First-principles data

1. orthorhombic AgInSeS in I212121, No. 24: GLLB-SC calculated VBM–CBM gap 0.93 eV
2. orthorhombic InGaAlAs3 in Pmm2, No. 25: PBEsol harmonic mean of the directional hole effective masses 0.083 m_e
3. TiSnSSe3, 2D sheet, +1% uniaxial strain along the shortest lattice vector: r2SCAN electronic density of states near the Fermi level (within about 0.2 eV) 0.179 states/eV per atom, E(ε) − E(0) 0.422 meV atom⁻¹, σ_2D (uniaxial, tensile positive) 0.528 N/m
4. rhombohedral Pb3CdTe4 in R-3m, No. 166: GFN1-xTB (tight binding) average volume per atom 29.8 Å³ per atom